Calculated properties

[r²SCAN ΔSCF on r²SCAN+rVV10 geometries] hydroxylated hexagonal La2O3(0001), with 10.0 OH per nm², Zr atom (in C6H18N3Zr; bonded to 3 N, and to 3 O of the surface) of the adsorbed product of the step O-H* + Zr(NMe2)4 → O-Zr(NMe2)3* + HNMe2, coverage 0.83 per nm² (remark: not checked against measurements; one of several forms of this termination; the surface is metastable, as it has a lower form; the product may have lower forms; less sure for a transition metal in a compound): initial-state part of the Zr 3d5/2 shift (relative to Zr bonded to 4 N in gaseous Zr(NMe2)4) = -0.49 eV